Computed values

formula; symmetry; case; method; remark; Ni impurity formation energy, referenced to bulk Ni and N2 [eV]
tetragonal TiTaN2; I41/amd, tetragonal; nickel at the nitrogen position, ordered phase of the alloy; PBEsol on r2SCAN geometries; not checked against measurements; 4.59